Calculated properties

- Zr5CuSn3 [P63/mcm], pair: Cu Sn: PET-MAD, in a cluster expansion on structures that the potential relaxed and DFT didn't anti-site defect concentration at T = 1000 K (MLIP-trained CE) 0.0 %, chemical ordering energy from a cluster expansion fitted to a machine-learning potential 131 meV per atom
- RbFeBeAs2 [P42/mmc, #131], pair: Be Fe: PET-OMATPES, in a cluster expansion on structures that the potential relaxed and DFT didn't (remark: from a poor fit) anti-site defect concentration at T = 1000 K (MLIP-trained CE) 50 %, chemical ordering energy from a cluster expansion fitted to a machine-learning potential -10 meV per atom